Calculated properties

tetragonal ordered PbHf0.5Ti0.5O3 (space group #123), P = 6 GPa by SCAN (remark: doubtful) => m_e* 0.77 m_0
cubic SnTiSr2O6 (space group #225), biaxially strained by +1% in the (001) plane by GGA-PBEsol (remark: doubtful) => m_e* 2.88 m_0
hexagonal AlGaInN3 (space group #186) by DFT-LDA => m_e* 0.16 m_0
trigonal ordered Mg0.25Cd0.25Zn0.5O (space group #156) by GGA-PBE => m_e* 0.18 m_0
chalcopyrite ZnGeP2, uniaxial [001] strain of +0.5% by WC => m_e* 0.35 m_0
triclinic ordered ZrBr2.5Cl1.5 (space group #1) by PBE+D3(BJ) (remark: doubtful) => m_e* 3.41 m_0
MoCrO6, sheet, -0.5% in-plane biaxial strain by DFT-LDA => m_e* 0.88 m_0
monoclinic InSc2Y3N6 (space group #6), sheared by +5.4% between the [100] and [010] axes by GGA-PBEsol => m_e* 0.25 m_0
trigonal ordered Sn0.5Si0.5O2 (space group #164) by GGA-PBE => m_e* 0.43 m_0
monoclinic Hg2SO4 (space group #13), biaxially strained by -2% in the (001) plane by r2SCAN+D3(BJ) => m_e* 0.40 m_0
InGaAl2O6 (space group R3) by PBE+D3(BJ) => m_e* 0.28 m_0
SnGeO4 (space group R-3m) by SCAN => m_e* 0.32 m_0
InSbOF5 (space group C2/m), +2.25% shear strain between [001] and [010] by GGA-PBEsol => m_e* 0.38 m_0
orthorhombic ordered Cs0.75Rb0.25Cl (space group #65) by GGA-PBE => m_e* 0.37 m_0
Hf4CoIr3Sb4 (space group P-43m), +3% uniaxial strain along [111] by GGA-PBEsol => m_e* 1.84 m_0
orthorhombic PtSnS4 (space group #74), sheared by +4.5% between the [100] and [010] axes by GGA-PBEsol (remark: doubtful) => m_e* 0.45 m_0
orthorhombic HfP2S6 (space group #43), ε_biax = +1% in the (001) plane, all other strains zero by r2SCAN meta-GGA (remark: doubtful) => m_e* 1.74 m_0
rhombohedral InB2P3 (space group #146), biaxially strained by -1% in the (11-20) plane by PBE+D3 (remark: doubtful) => m_e* 0.36 m_0
CuAu-ordered Al0.5In0.5As (space group #115) by GGA-PBEsol => m_e* 0.05 m_0
ScIn2BN4 (space group Pm) by GGA-PBE => m_e* 0.19 m_0
cubic double perovskite BiBa2SbO6 by GLLB-SC => m_e* 0.36 m_0
trigonal ordered Ga0.5Al0.5N (space group #156) by revPBE+D3(BJ) => m_e* 0.25 m_0
rhombohedral InSbSe3 (space group #160), biaxially strained by -0.75% in the (0001) plane by r2SCAN+D3(BJ) => m_e* 0.18 m_0
rhombohedral ordered In0.2Ga0.8N (space group #160), sheared by +1.5% between the [11-20] and [1-100] axes by GGA-PBE => m_e* 0.09 m_0